We ran rev-vdW-DF2 on a substitutional hafnium impurity on a host site 2.2 Å below the stepped (211) face of rhodium and found that its vertical position of Hf above the clean surface's outermost atoms is -2.14 angstrom, its displacement Δr of Hf from its nominal lattice site is 0.10 angstrom, its shortest Hf–Rh distance is 2.61 angstrom, its Bader effective charge of Hf is 1.59 e and its maximum host-atom displacement Δr_max is 0.09 angstrom. We ran rev-vdW-DF2 on a single Hf-for-Ir substitution 0.6 Å under the terminating Si plane of IrSi(011) (lattice parameters b < a < c, Hf moves off the lattice site on relaxation) and found that its vertical position of Hf above the clean surface's outermost atoms is 0.22 angstrom, its displacement Δr of Hf from its nominal lattice site is 0.85 angstrom, its shortest Hf–Ir distance is 2.61 angstrom, its shortest Hf–Si distance is 2.66 angstrom, its Bader effective charge of Hf is 1.46 e and its maximum host-atom displacement Δr_max is 0.28 angstrom. We ran rev-vdW-DF2 on Hf substituting for one Ti atom at a depth of 1.8 Å in Si-terminated C54 TiSi2(111) (indices refer to a cell with a < b < c) (remark: the clean surface is partly reconstructed) and found that its vertical position of Hf above the clean surface's outermost atoms is -1.65 angstrom, its displacement Δr of Hf from its nominal lattice site is 0.10 angstrom, its shortest Hf–Si distance is 2.67 angstrom, its shortest Hf–Ti distance is 3.10 angstrom, its Bader effective charge of Hf is 1.25 e and its maximum host-atom displacement Δr_max is 0.12 angstrom. When substitutional Hf at the Ni site 0.3 Å below the Ni/Si-terminated NiSi(111) surface (lattice parameters b < a < c, Hf moves off the lattice site on relaxation) is calculated with rev-vdW-DF2, the vertical position of Hf above the clean surface's outermost atoms is -0.33 angstrom, the displacement Δr of Hf from its nominal lattice site is 1.37 angstrom, the shortest Hf–Si distance is 2.60 angstrom, the shortest Hf–Ni distance is 2.82 angstrom, the Bader effective charge of Hf is 1.34 e and the maximum host-atom displacement Δr_max is 1.12 angstrom. When substitutional Hf at a top-layer Ni site of the Ni-terminated δ-Ni2Si(100) surface (cell edges b₀ < a₀ < c₀) is calculated with rev-vdW-DF2, the vertical position of Hf above the clean surface's outermost atoms is 0.40 angstrom, the displacement Δr of Hf from its nominal lattice site is 0.42 angstrom, the shortest Hf–Si distance is 2.60 angstrom, the shortest Hf–Ni distance is 2.63 angstrom, the Bader effective charge of Hf is 1.25 e and the maximum host-atom displacement Δr_max is 0.35 angstrom. We ran rev-vdW-DF2 on Hf in place of one Si atom 4.4 Å below the Si-terminated tetragonal MoSi2(112) surface and found that its vertical position of Hf above the clean surface's outermost atoms is -4.00 angstrom, its displacement Δr of Hf from its nominal lattice site is 0.36 angstrom, its shortest Hf–Mo distance is 2.61 angstrom, its shortest Hf–Si distance is 2.68 angstrom, its Bader effective charge of Hf is 1.22 e and its maximum host-atom displacement Δr_max is 0.43 angstrom. We ran rev-vdW-DF2 on substitutional Hf on one Si site 3.1 Å below the Si-terminated PtSi(011) surface (cell edges b₀ < a₀ < c₀) and found that its vertical position of Hf above the clean surface's outermost atoms is -2.69 angstrom, its displacement Δr of Hf from its nominal lattice site is 0.43 angstrom, its shortest Hf–Pt distance is 2.55 angstrom, its shortest Hf–Si distance is 3.04 angstrom, its Bader effective charge of Hf is 1.77 e and its maximum host-atom displacement Δr_max is 0.60 angstrom. We ran rev-vdW-DF2 on Hf substituting for one W atom at a depth of 1.2 Å in Si-terminated tetragonal WSi2(112) and found that its vertical position of Hf above the clean surface's outermost atoms is -0.92 angstrom, its displacement Δr of Hf from its nominal lattice site is 0.29 angstrom, its shortest Hf–Si distance is 2.65 angstrom, its Bader effective charge of Hf is 1.21 e and its maximum host-atom displacement Δr_max is 0.26 angstrom. When one Hf dopant at a first-layer Pd lattice site of the Pd(111) slab is calculated with rev-vdW-DF2, the vertical position of Hf above the clean surface's outermost atoms is -0.10 angstrom, the displacement Δr of Hf from its nominal lattice site is 0.10 angstrom, the shortest Hf–Pd distance is 2.66 angstrom, the Bader effective charge of Hf is 1.63 e and the maximum host-atom displacement Δr_max is 0.05 angstrom. We ran rev-vdW-DF2 on one Hf dopant at a first-layer Cu lattice site of the Cu(100) slab and found that its vertical position of Hf above the clean surface's outermost atoms is 0.31 angstrom, its displacement Δr of Hf from its nominal lattice site is 0.31 angstrom, its shortest Hf–Cu distance is 2.62 angstrom, its Bader effective charge of Hf is 1.27 e and its maximum host-atom displacement Δr_max is 0.07 angstrom. We ran rev-vdW-DF2 on a substitutional hafnium impurity on a host site 0.7 Å below the stepped (321) face of molybdenum and found that its vertical position of Hf above the clean surface's outermost atoms is -0.46 angstrom, its displacement Δr of Hf from its nominal lattice site is 0.29 angstrom, its shortest Hf–Mo distance is 2.78 angstrom, its Bader effective charge of Hf is 0.93 e and its maximum host-atom displacement Δr_max is 0.14 angstrom. When substitutional Hf on one Al site 4.0 Å below the Al-terminated Al3Ta(110) surface is calculated with rev-vdW-DF2, the vertical position of Hf above the clean surface's outermost atoms is -3.89 angstrom, the displacement Δr of Hf from its nominal lattice site is 0.08 angstrom, the shortest Hf–Ta distance is 2.82 angstrom, the shortest Hf–Al distance is 2.86 angstrom, the Bader effective charge of Hf is 0.69 e and the maximum host-atom displacement Δr_max is 0.22 angstrom. We ran rev-vdW-DF2 on Hf in place of one Ta atom 3.3 Å below the Si-terminated TaSi2(10-12) surface and found that its vertical position of Hf above the clean surface's outermost atoms is -3.26 angstrom, its displacement Δr of Hf from its nominal lattice site is 0.04 angstrom, its shortest Hf–Si distance is 2.65 angstrom, its shortest Hf–Ta distance is 3.20 angstrom, its Bader effective charge of Hf is 1.22 e and its maximum host-atom displacement Δr_max is 0.08 angstrom. When one Hf dopant at a first-layer Ir lattice site of the Ir(100) slab is calculated with rev-vdW-DF2 (remark: the real surface reconstructs, unlike this one), the vertical position of Hf above the clean surface's outermost atoms is 0.31 angstrom, the displacement Δr of Hf from its nominal lattice site is 0.31 angstrom, the shortest Hf–Ir distance is 2.80 angstrom, the Bader effective charge of Hf is 1.58 e and the maximum host-atom displacement Δr_max is 0.05 angstrom. When Hf substituting for one Si atom at a depth of 2.6 Å in Si-terminated RhSi(011) (MnP structure) (cell edges b₀ < a₀ < c₀) is calculated with rev-vdW-DF2, the vertical position of Hf above the clean surface's outermost atoms is -2.23 angstrom, the displacement Δr of Hf from its nominal lattice site is 0.35 angstrom, the shortest Hf–Rh distance is 2.48 angstrom, the shortest Hf–Si distance is 2.90 angstrom, the Bader effective charge of Hf is 1.60 e and the maximum host-atom displacement Δr_max is 0.57 angstrom. When the Hf_Al defect in the topmost plane of the Al-terminated (110) surface of Al3Ti is calculated with rev-vdW-DF2, the vertical position of Hf above the clean surface's outermost atoms is 0.20 angstrom, the displacement Δr of Hf from its nominal lattice site is 0.20 angstrom, the shortest Hf–Al distance is 2.80 angstrom, the shortest Hf–Ti distance is 2.91 angstrom, the Bader effective charge of Hf is 0.34 e and the maximum host-atom displacement Δr_max is 0.11 angstrom.